rhombohedral ordered MgS0.5Se0.5 (space group R-3m, rhombohedral) by PBEsol+D3(BJ) => calculated direct gap E_g,dir 2.824 eV
monoclinic In3GaAs3Sb (space group Pm, monoclinic) by r2SCAN => min. Sb–1NN distance 2.641 angstrom, distance from antimony to the furthest atom in its first coordination sphere 2.774 angstrom
orthorhombic ordered Sn0.5Si0.5O2 (space group Cmmm, orthorhombic), +3% biaxial strain in the (010) plane, other dimensions held by WC => calculated direct gap E_g,dir 0.828 eV
trigonal Li3F2Cl (space group P-3m1, trigonal) by PET-MAD-S 1.6 (machine-learned potential) => B_0 53 GPa